DFT results

Crystal & Symmetry & Case & Functional & Remark & σ (uniaxial, tension positive) [GPa] \\
\hline
SrC2-II & C2/c & -3% uniaxial strain along [001] & optB88-vdW & - & -0.685 \\
InAl5Sb6 & C222 & +3.6% uniaxial strain along [100], other dimensions held & PBEsol & - & 2.668 \\
Ge$_{2}$N$_{4}$Si & Pm & +2% uniaxial deformation along [010], cell otherwise fixed & LDA & - & 8.831 \\
MoO$_{12}$W$_{3}$ & P4/mmm & -3% strain applied along the [100] axis & PBEsol & - & -21.80 \\
PdNi2 & Immm & +0.75% uniaxial strain along [001] & PBE & doubtful & 0.949 \\
CdPb$_{3}$SeTe$_{3}$ & Pmmm & -3.6% uniaxial deformation along [010], cell otherwise fixed & PBE & - & -4.755 \\
CoFeO$_{2}$ & P3m1 & +1.5% strain applied along the [0001] axis & PBEsol & doubtful & 1.085 \\
BrCl$_{3}$Cu$_{4}$ & P3m1 & +2.4% uniaxial deformation along [1$\bar{1}$00], cell otherwise fixed & PBEsol & doubtful & 1.692 \\
Nb4C3Si & P63/mmc & -3% uniaxial strain along [0001] & PBEsol & - & -7.576 \\
CuFeO$_{6}$Sr$_{2}$ & Fm$\bar{3}$m & +2.4% strain applied along the [111] axis & PBEsol & doubtful & 4.858 \\
ZrSi3O8 & Fmm2 & -3% uniaxial strain along [001], other dimensions held & PBE & - & -3.550 \\
Ge5Sn3 & P3m1 & -1.2% uniaxial strain along [0001] & PBE & - & -1.214 \\
WO3 & Pm-3m & -3% uniaxial strain along [110], other dimensions held & PBE & - & -12.71 \\
Cu$_{4}$Ni & R$\bar{3}$m & -1.2% strain applied along the [0001] axis & PBEsol & doubtful & -3.241 \\
stannite Cu$_{2}$MnS$_{4}$Sn & - & -1.5% strain applied along the [100] axis & PBE & doubtful & -0.357 \\
O$_{6}$PbSn$_{2}$Sr & I$\bar{4}$2m & +2% uniaxial deformation along [001], cell otherwise fixed & PBE & - & 4.565 \\
CaCu$_{3}$Zn$_{2}$ & Cmmm & +3% uniaxial deformation along [100], cell otherwise fixed & r2SCAN & - & 3.188 \\
gamma-Ge$_{3}$N$_{4}$ & Fd$\bar{3}$m & +3% uniaxial deformation along [001], cell otherwise fixed & PBEsol & - & 10.77 \\
Ag3Cu9Sn4 & Pm & +1.5% uniaxial strain along [001] & PBE & - & 1.026 \\
MgO$_{6}$Zn$_{5}$ & P3m1 & +1% strain applied along the [1$\bar{1}$00] axis & PBEsol & doubtful & 1.157 \\
O$_{6}$Pb$_{2}$SnZr & R3m & -2.25% uniaxial deformation along [0001], cell otherwise fixed & PBE & - & -4.397 \\
NbO$_{8}$Sc$_{2}$Ta & P2 & -2.25% uniaxial deformation along [001], cell otherwise fixed & r2SCAN & - & -7.285 \\
O3-CoNaO$_{2}$ & - & +2.4% uniaxial deformation along [1$\bar{1}$00], cell otherwise fixed & r2SCAN & - & 8.248 \\
Bi$_{2}$Se & P$\bar{3}$m1 & +1.2% strain applied along the [11$\bar{2}$0] axis & PBE+D3(BJ) & - & 0.505 \\